Computed values

Task: estimate the r2SCAN+rVV10 result for the (101) surface of SrNi4Ga2 (I4/mcm) (5.2 Å film).
Answer: work function 3.24 eV